{"compound": "Ag₅Cd₈", "space_group": "I4̄3m, No. 217", "method": "r2SCAN+rVV10", "net magnetization [μB per atom]": 0.00}